First-principles data

Within ωB97X-D3(BJ), an intermediate formed when WOCl4 undergoes gas-phase ligand exchange with Ga(CH3)3 to yield WO(CH3)Cl3 and Ga(CH3)2Cl (singlet state, after bond formation but before bond cleavage) is found to have a W-Cl internuclear distance for the bond broken in going from reactants to products of 2.42 angstrom, a Mayer bond order for the tungsten–chlorine bond that undergoes cleavage in the reaction of 0.73, a Ga-C internuclear distance for the bond broken in going from reactants to products of 2.07 angstrom, a Mayer bond order for the gallium–carbon bond that undergoes cleavage in the reaction of 0.67, a r_W–C (bond formed during the reaction) of 2.64 angstrom and a Mayer bond order for the tungsten–carbon bond established in the course of the reaction of 0.41.
Ga-on-Si substitutional defect near the amorphous SiO2/amorphous InGaZnO4 heterointerface (d = 0.3 Å from interface 2 into a-SiO2, local coordination 4 × O) was studied in HISS (remark: one site in one model; involves a charge at which the stack's own anions bond to each other; the same calculation in HSE06 missed its lab check), where its (+1/0) charge transition level above the VBM of amorphous InGaZnO4 equals 0.95 eV.
Within r2SCAN meta-GGA, a Cu-for-Si substitution in 3C-SiC (F-43m, no. 216) (total magnetic moment 3 μB for q = 0 and 2 μB for q = -1) (remark: the spin is unsure; such barriers missed their lab check, and real ones can be far lower) is found to have a non-radiative electron-capture barrier by Marcus theory, starting from charge state 0 of 0.17 eV, a classical barrier for hole capture at charge state -1 (configuration-coordinate diagram) of 0.85 eV and a Marcus barrier for valence-band hole capture by the -1 charge state of 0.75 eV.
Within r2SCAN+rVV10, restructured a-Si3N4 bearing F and NH, with 3.4 HF nm⁻² adsorbed (1.16 nm^2 surface supercell) (remark: a rebuilt layer, which a real surface needn't reach; one patch of a glass that a learned potential made) is found to have an E_HOMO of the slab's top half (vs. vacuum level) of -6.42 eV and a vacuum-referenced CBM projected on the upper half of the slab of -1.44 eV.
Within r2SCAN+rVV10, the band of the Hf-O stretch of O bonded to Hf and Mo (mixed with the antisymmetric Hf-O stretch of O bonded to three Hf and Mo; the higher in wavenumber of 2 such; 2 modes per cell) at the reacting site after the step O-H* + O-MoO2Cl* → (O)2MoO2* + HCl (earlier: MoO2Cl2 binds at O-H and loses Cl as HCl) on hydroxylated monoclinic HfO2(-111) slab carrying 2.3 bridging and 2.3 terminal OH groups per square nanometer (supercell cross-section 1.3 nm²) (remark: other bonds also changed, which the equation doesn't show; the product may have lower forms) is found to have a mean length of the bonds involved in the stretch of 2.089 angstrom and a Cartesian IFC between the bonded atoms in the bond direction of 6.5 eV/Å².
cyclo[C(CHCH)CHCHCHCH]_ad → CHCHCHCHCCHCH_ad on the (100) surface of Rh was studied in r2SCAN+rVV10//rev-vdW-DF2 (remark: the same calculation in rev-vdW-DF2 missed its lab check), where its Ea from the adsorbed reactant equals 1.04 eV.
Within r2SCAN meta-GGA, an O atom (bonded to 3 Ga; 3.46 Å from the defect) (the higher in coupling of 2 such) at an O vacancy (charge +2; the missing O was bonded to 3 Ga; nearest metals Ga at 1.6 Å, Ga at 2.0 Å, Ga at 2.1 Å, Ga at 3.6 Å and Ga at 3.6 Å) in amorphous Ga2O3 (a-Ga2O3) (remark: such values missed their lab check; a learned potential made the glass; includes a lasting rearrangement of the glass) is found to have a NQCC C_Q for ¹⁷O of 6.42 MHz and an EFG asymmetry parameter η of 0.32.
Within collision-limit rate theory on PW6B95-D3(BJ)//ωB97X-D3(BJ), the gas-phase ligand exchange Co(CH2CHCH2)(CO)3 + AlI3 → CoI(CO)3 + Al(CH2CHCH2)I2 (remark: not checked against measurements; no saddle was found, and the real rate may be far lower; needs a change of spin, so may be far slower; another path, which needs no crossing of spins, may set the rate) is found to have a log₁₀ k∞ at 100 °C (upper limit, triplet PES, k∞ in cm³ molec⁻¹ s⁻¹) of -10.1, a log₁₀ k∞ at 200 °C (upper limit, triplet PES, k∞ in cm³ molec⁻¹ s⁻¹) of -9.8, a log₁₀ k∞ at 300 °C (upper limit, triplet PES, k∞ in cm³ molec⁻¹ s⁻¹) of -9.7 and a log₁₀ k∞ at 400 °C (upper limit, triplet PES, k∞ in cm³ molec⁻¹ s⁻¹) of -9.6.